Calculated properties

r²SCAN run on Pt3Cu2Au [Fddd] finished: volume per atom = 15 Å^3/atom
r²SCAN+rVV10 run on InTi3Se6 [P-3m1] finished: volume per atom = 22 Å^3/atom
r²SCAN run on LaAgSi [P-6m2] finished: volume per atom = 24 Å^3/atom
r²SCAN run on Sr2MgCu4Ge3 [P-4m2] finished: volume per atom = 19 Å^3/atom